{"formula": "scandium copper silver oxide (Sc4CuAg3O8)", "sg": "Imm2", "xc": "PBEsol", "mixing enthalpy with respect to P63/mmc ScCuO2 and P63/mmc ScAgO2 [meV atom⁻¹]": 6.674, "reciprocal of the direction-averaged inverse hole effective mass [m₀]": 1.727}
{"formula": "Sc4Cu3AgO8", "sg": "Imm2", "xc": "PBEsol", "mixing enthalpy with respect to P63/mmc ScCuO2 and P63/mmc ScAgO2 [meV atom⁻¹]": 6.371}